Computed values

| Compound | Space group | Case | Method | Result |
|---|---|---|---|---|
| cubic WMoSi | F-43m | lattice parameters set to WRuSi values | r2SCAN | density of electronic states g(E) within roughly 0.2 eV on either side of the Fermi level 0.600 states/eV per atom; ⟨v_F⟩ 5.869 10⁵ m/s |
| trigonal ordered In0.5Al0.5P | P3m1 | (0001) biaxial strain, ε_∥ = -4.5%, ε_⊥ = 0 | PBEsol | average nearest-neighbor distance ⟨d_NN⟩ 2.346 Å; min. Al–1NN distance 2.310 Å; d_max from Al to its first coordination shell 2.330 Å |